Simulation summary

Calculations on dolomite-type MgSn(BO<sub>3</sub>)<sub>2</sub> with DD-RSH-CAM with spin-orbit coupling yield a calculated band gap E<sub>g</sub> of 7.93 eV. With HSE06, we obtain for CuZn<sub>3</sub>InS<sub>5</sub> in P1 a calculated band gap E<sub>g</sub> of 2.19 eV.